Computed values

According to PBE, BaCaAl7Ga [P2] (+2% biaxial strain in the (010) plane, other dimensions held) (remark: doubtful) has a density of states within about 0.2 eV of the Fermi level of 0.269 states/eV per atom.